monoclinic ordered GaSb$_{0.5}$As$_{0.5}$ in Cm by r2SCAN+D4 => mixing energy relative to GaAs and GaSb in the P63mc structure 35.43 meV atom⁻¹